Computed values

We ran r2SCAN+rVV10//rev-vdW-DF2 on TaF5* → TaF4* + F* on the Al-terminated Al3Ta(110) surface (remark: this method puts whole depositions too far uphill) and found that its reaction energy for separately adsorbed reactants and products is -0.01 eV. When the reaction Ru(chd)(CO)3* → Ru(CO)3* + chd* on Ru(10-11) (chd: 1,3-cyclohexadiene) is calculated with optB88-vdW//rev-vdW-DF2 (remark: this method puts whole depositions too far uphill; a ligand is bound by another atom than usual), the reaction energy for separately adsorbed reactants and products is -0.30 eV. We ran r2SCAN+rVV10 on the reaction [C4H9S]* + Hf(MeCp)2Me2 → Me* + [C4H9S]Hf(MeCp)2Me (Hf(MeCp)2Me2 = dimethylbis(methylcyclopentadienyl)hafnium) at a full inhibitor layer of butanethiol (bound by BuSH + OH* → C4H9S* + H2O; 3.3 per nm²) on amorphous HfO2 with 6.7 OH per nm² (1.19 nm² cell) (remark: not checked against measurements; in the adsorbed product the ligand only bridges to the surface; one patch of a glass that a learned potential made) and found that its ΔE, separated reactants → adsorbed products is 0.51 eV. When the reaction H* + H* → H2(g) (recombinative desorption) at neighbouring atoms of two dimers in one row (Ge-H and Sn-H) on otherwise clean Ge(001)-2×1 (2.56 nm² cell) is calculated with HSE06-D3(BJ)//r2SCAN+rVV10 (remark: not checked against measurements), the reaction energy ΔEr to the isolated products is 0.61 eV, the surface reaction energy excluding product desorption is 0.60 eV and the desorption energy of the gaseous product is 0.01 eV. When the reaction [C3H4F3S]* + MoCl5 → Cl* + [C3H4F3S]MoCl4 at a full inhibitor layer of CF3C2H4SH (bound by CF3C2H4SH + NH2* → C3H4SF3* + NH3; 3.4 per nm²) on a-Si3N4 with 4.3 NH2/nm² and 4.3 NH/nm² (in-plane cell area 1.16 nm²) is calculated with HSE06-D3(BJ)//r2SCAN+rVV10 (remark: not checked against measurements; its edge-sharing tetrahedra may be unusually reactive; one patch of a glass that a learned potential made; the slab has a lower form), the ΔE, separated reactants → adsorbed products is -1.09 eV. We ran optB88-vdW//rev-vdW-DF2 on the reaction Zr(N(CH3)2)2* → Zr(N(CH3)2)* + N(CH3)2* on Si-terminated ZrSi2(021) (axes c < a < b) (remark: this method puts whole depositions too far uphill) and found that its reaction energy for separately adsorbed reactants and products is -0.41 eV. When the decomposition of surface-bound Al(CH3)3F to surface-bound Al(CH3)3 and fluorine adatom on Mo(321) is calculated with rev-vdW-DF2 (remark: this method puts whole depositions too far uphill; a bond is so stretched that an adsorbate may be little more than its pieces), the reaction energy for separately adsorbed reactants and products is -0.79 eV. When the elementary step CH3CH2CH2CH3* → CH3CH2CH2CH2* + H* at the N/Ti-terminated (100) surface of TiN is calculated with optB88-vdW//rev-vdW-DF2 (remark: not checked against measurements), the reaction energy for separately adsorbed reactants and products is 0.98 eV. When the reaction H2* → 2 H* on Si-terminated C54-TiSi2(111) precovered with 8.8 Si per nm² (1.36 nm² cell) is calculated with optB88-vdW//rev-vdW-DF2 (remark: not checked against measurements), the reaction energy for separately adsorbed reactants and products is -0.32 eV. We ran HSE06-D3(BJ)//r2SCAN+rVV10 on the reaction Ga (adatom) + Si (top layer) → Ga (top layer) + Si (adatom) (an adatom's exchange into the top layer) on bare silicon (001) wafer surface, 2×1 reconstructed (in-plane supercell area 2.36 nm²) (remark: not checked against measurements; a bare dimer is flat rather than buckled in some state) and found that its reaction energy (ΔE_rxn) is 0.66 eV and its ΔE_rxn, product at the best site found is 0.11 eV. We ran PBE0-D3(BJ) on r2SCAN+rVV10 geometries on the reaction Si-Si + H2O → Si-OH + H-Si of one molecule with one Si-Si bond in a-SiC:H with 42 at.% H (modeled as Si40C44H60) (local geometry of one site picked for a low-lying saddle point: 2.4 Å bond from the attacked Si (bound to 3 C, 1 Si) to the leaving Si (bound to 3 C, 1 Si, angles to the bond 96°, 101° and 118°)) (remark: the same calculation in r2SCAN+rVV10 missed its lab check on reaction energies; the glass is a bond-switching model) and found that its reaction energy relative to the gas-phase molecule and the pristine glass (negative = exothermic) is -0.39 eV. When the reaction RuO4 → RuO3* + O* at a full inhibitor layer of ethanol (bound by EtOH → C2H5O* + ½ H2; 4.7 per nm²) on clean Cu(111) (in-plane cell area 1.48 nm²) is calculated with r2SCAN+rVV10 (remark: not checked against measurements; the inhibitors move aside, over an unknown barrier), the ΔE, separated reactants → adsorbed products is -3.15 eV. We ran r2SCAN+rVV10 on the reaction Si-O + HF → Si-F + H-O of one molecule with one Si-O bond in amorphous SiO2 structure of typical density obtained via bond-switching moves (one typical bond, r = 1.62 Å, θ(Si–O–Si) = 157°, nearest neighbors of attacked Si: 4 O, of leaving O: 2 Si) (remark: this method missed its lab check on reaction energies; the glass is a bond-switching model) and found that its reaction energy relative to the gas-phase molecule and the pristine glass (negative = exothermic) is 0.09 eV. We ran optB88-vdW//rev-vdW-DF2 on the reaction AlCpCl* → AlCl* + (Cp)* on Al-terminated RuAl(100) (remark: this method puts whole depositions too far uphill) and found that its reaction energy for separately adsorbed reactants and products is 0.09 eV. We ran RPBE//rev-vdW-DF2 on the RhSi(011) surface reaction cyclo[CH2CH2CH2CH2CH2]* → cyclo[CH2CH2CH2CH2CH]* + H* (MnP-type phase, silicon termination, unit cell with b < a < c) (remark: not checked against measurements) and found that its reaction energy for separately adsorbed reactants and products is -0.12 eV. When CH3NH* → CH3* + NH* on Al/Sc-terminated Al3Sc(111) is calculated with r2SCAN+rVV10//rev-vdW-DF2 (remark: not checked against measurements), the reaction energy for separately adsorbed reactants and products is -1.02 eV.